{"compound": "Li4FeN2", "space_group": "Immm", "method": "r²SCAN", "magnetic moment [μB/atom]": 0.57}
{"compound": "LiHS", "space_group": "Ama2", "method": "vdW-DF3-opt2", "magnetic moment [μB/atom]": 0.00}
{"compound": "La2SbN", "space_group": "P4/nmm", "method": "r²SCAN+rVV10", "magnetic moment [μB/atom]": 0.00}
{"compound": "orthorhombic Nb2BeBP", "space_group": "Pmm2", "method": "r²SCAN", "magnetic moment [μB/atom]": 0.00}